With DFT-PBE, we obtain for a (111) film of AuGa2 (about 14 Å thick, with In for the outermost Ga) an electron work function of 3.86 eV.

Calculations on Hg3S2Se [Cm, monoclinic] with DFT-PBE yield a computed band gap of 0.00 eV.